Computed values

Crystal	Space group	Case	Method	Volume per atom [A^3/atom]
MoWS2Se2	Pm	+1.5% uniaxial strain along [100]	SevenNet-l3i5+D3(BJ) (machine-learned potential)	18.4
NiCdAg3Se4	P-43m	spins alternating (001) planes	RPBE	26.3
Mo2W2Nb	Fmm2	-	MACE-MPA-0 (machine-learned potential)	16.3
GeSi3C3Sn	P3m1	+1.5% biaxial strain in the (10-10) plane	CHGNet 0.3.0 (machine-learned potential)	14.2